DFT results

Ca2Ag4InSn3 (P-4m2) was studied in r2SCAN meta-GGA, where its dip position in the reflection spectrum equals 480 nm and its reflectivity at the bottom of the spectral dip equals 45 %.

Within r2SCAN meta-GGA, AgBaCaZn (F-43m, #216) is found to have a dip position in the reflection spectrum of 520 nm and a reflectivity at the bottom of the spectral dip of 40 %.